Computed values

Crystal  Symmetry  System  Functional  Result
cubic diamond (C)  -  -1% equibiaxial strain in (111)  AIREBO (force field)  lowest ω_opt(Γ) (< 0 if imaginary) 1667 cm^-1
Ga3P2As  P3m1, #156  at 4 GPa  DFT-PBEsol  lowest ω_opt(Γ) (< 0 if imaginary) 57.21 cm^-1; average electronic part of the relative permittivity 11.12; long-wavelength index of refraction (isotropic average) 3.334